Simulation summary

Crystal	Symmetry	Case	Method	Remark	Heat of formation [eV atom⁻¹]
Sc$_{2}$AlGaN$_{4}$	P3m1	1 + 1 superlattice	DFT-PBEsol	-	-1.34
CdHgZn$_{2}$S$_{2}$Se$_{2}$	P3m1	2 + 2 superlattice	SCAN	doubtful: it includes the strain energy of another functional's geometry	-0.63
Ti2TaNbRu4	P4/mmm	-	DFT-PBEsol	-	-0.50
NiWNb2Mo4	P4/mmm	1 + 1 superlattice	PET-OMat-S (machine-learned potential)	-	0.07